formula; symmetry; method; specific heat c_v at 298 K [J/(g K)]
barium magnesium arsenide BaMg5As4; P-3m1; r2SCAN; 0.417
rubidium manganese oxide Rb2MnO3; Cmcm; r²SCAN+U; 0.455
Ca2PN3; Cmce; r2SCAN; 0.680
barium cadmium pyrophosphate (BaCdP2O7); P-1; r2SCAN; 0.441